1. CaZnGe (P-6m2), (11-20) surface, 6.3 Å film: DFT-LDA (remark: doubtful: it includes the strain energy of another functional's geometry) E_surf 1.40 J/m^2
2. RbCl2F (P4/mmm), (110) surface, 8.4 Å film: r²SCAN+rVV10 E_surf 0.18 J/m^2
3. Pd3Au4Cu (C2/m, #12), (010) facet, film thickness 4.0 Å: DFT (PBEsol) E_surf 1.58 J/m^2
4. TaPd3 (Pmmn, #59), (001) facet, film thickness 9.7 Å: MS-PBEl (remark: doubtful: it includes the strain energy of another functional's geometry) E_surf 1.79 J/m^2
5. ordered In0.8Ga0.2P0.2Sb0.8 (Cm, #8), (010) facet, film thickness 8.9 Å: BEEF-vdW (remark: doubtful: it includes the strain energy of another functional's geometry) E_surf 0.40 J/m^2
6. InAl2P2Sb (Imm2), (100) surface, 12.3 Å film: PBEsol+D3(BJ) (remark: doubtful: it includes the strain energy of another functional's geometry) E_surf 0.92 J/m^2
7. NbW2AlN4 (P3m1, #156), (11-20) facet, film thickness 4.5 Å: hybrid DFT (HSE06) (remark: doubtful: it includes the strain energy of another functional's geometry) E_surf 1.44 J/m^2
8. Y3ScAg2 (P4/mmm, #123), (110) facet, film thickness 5.0 Å: PET-OMat-S (machine-learned potential) E_surf 0.80 J/m^2